1. MoCu in R-3m, on the lattice of NbCu: DFT (r2SCAN) near-Fermi-level density of states (DOS, window half-width ≈ 0.2 eV) 0.766 states/eV per atom, ⟨vF⟩ 5.605 10⁵ m/s
2. LiMg2 in No. 194, ε_[0001] = -1%, uniaxial: DFT-PBEsol (remark: doubtful) near-Fermi-level density of states (DOS, window half-width ≈ 0.2 eV) 0.384 states/eV per atom
3. As2Ga3N in No. 156: DFT-PBEsol near-Fermi-level density of states (DOS, window half-width ≈ 0.2 eV) 0.097 states/eV per atom, arithmetic mean of the Voigt and Reuss shear moduli 38.33 GPa, VRH Young's modulus 99.64 GPa, single-crystal elastic constant C11 127.7 GPa, single-crystal elastic constant C12 63.41 GPa, single-crystal elastic constant C13 47.03 GPa
4. C3Hf2NTi2 in No. 160, +1.6% [1-100] uniaxial strain, lateral dimensions fixed: DFT-PBE near-Fermi-level density of states (DOS, window half-width ≈ 0.2 eV) 0.190 states/eV per atom, E_strained − E_unstrained 4.189 meV per atom, applied uniaxial stress (σ > 0 for tension) 7.489 GPa